DFT results

According to PBEsol+DMFT, Ta3NbW2C3 (space group P3m1, #156) (P3m1 chemical order, 0% hetero-pairs) has a largest screened d-shell local moment in the paramagnetic phase of 0.067 μB, a largest instantaneous d-shell magnetic moment of 1.680 μB and a m*/m_band of 1.013.
At the rSCAN level, MnSnGe (space group I4mm, #107) shows a magnetization M of 1.02 μ_B/atom.
According to EAM (force field), Ag3Ni (space group P4/mmm, #123) has an atomic volume of 15.9 Å³/atom.
According to r2SCAN+rVV10, Ta2CrFeRu2 (space group C2/m) (+4.5% uniaxial strain along [100]) (remark: doubtful) has a magnetization M of 0.12 μ_B/atom.
According to HSE, Ba5SnS6 (space group C2/m, #12) (+3% (100) biaxial strain) has an atomic volume of 32.5 Å³/atom.
According to GGA-PBEsol, indium(I) bromide (space group Cmcm, #63) (under biaxial strain of -4.5% in the (010) plane, other dimensions fixed) (remark: without LO-TO splitting) has a highest optical phonon frequency at Γ of 112 cm^-1.
At the HISS level, Cu4O3 (space group I41/amd) (-2.4% biaxial strain in the (110) plane) shows a magnetization M of 0.29 μ_B/atom.
At the GGA-PBEsol level, ZrAgAl (space group Imma) shows an atomic volume of 17.8 Å³/atom.